Calculated properties

According to HSE12, Ca$_4$TiSiO$_8$ (space group #65) (remark: doubtful: it includes the strain energy of another functional's geometry) has an excess enthalpy over a mechanical mixture of I4/mmm Ca$_2$SiO$_4$ and I4/mmm Ca$_2$TiO$_4$ of -18.50 meV per atom.